{"compound": "Zr2ZnN", "space_group": "P63/mmc, hexagonal", "method": "the RPA on the bulk modulus (on r²SCAN's orbitals)", "bulk modulus in the random-phase approximation [GPa]": 136}